Calculated properties

## InHf3N5 (indium hafnium nitride) (space group Cm, #8)
r2SCAN results
density: 10.10 g/cm³
energy above competing phases: 69 meV/atom
cohesive energy: 6.46 eV/atom

## Au2HgAs2 (space group Cmcm)
r²SCAN+rVV10 results
density: 10.27 g/cm³
cohesive energy: 2.89 eV/atom

## FrRbPa2Te6 (francium rubidium protactinium telluride) (space group Fm-3m, #225)
r²SCAN+rVV10 results
density: 6.18 g/cm³
energy above competing phases: 26 meV/atom

## CuIn2GeO6 (space group Pbcm, #57)
r2SCAN results
density: 6.65 g/cm³
energy above competing phases: 24 meV/atom
cohesive energy: 4.57 eV/atom

## Ti2Ru2Si (titanium ruthenium silicide) (space group R-3m, #166)
r2SCAN results
density: 7.85 g/cm³
energy above competing phases: 103 meV/atom
cohesive energy: 6.12 eV/atom
states at Fermi level: 0.28 per eV per atom

## CdGaAsO (space group R-3)
r²SCAN+rVV10 results
density: 5.32 g/cm³
energy above competing phases: 91 meV/atom
cohesive energy: 3.51 eV/atom

## InRuO3 (space group R3c)
r2SCAN results
density: 7.57 g/cm³
energy above competing phases: 167 meV/atom
cohesive energy: 4.74 eV/atom
states at Fermi level: 0.19 per eV per atom

## YCoSi (yttrium cobalt silicide) (space group P6_3/mmc, #194)
r2SCAN results
density: 5.44 g/cm³
energy above competing phases: 140 meV/atom
cohesive energy: 5.08 eV/atom
states at Fermi level: 0.76 per eV per atom